{"formula": "Na2Al2SnS6", "sg": "C2/m", "xc": "r2SCAN + spin-orbit coupling", "valence spin splitting [meV]": 0.00, "valence spin splitting coefficient α [eV Å]": 0.00, "conduction spin splitting [meV]": 0.00, "conduction spin splitting coefficient α [eV Å]": 0.00}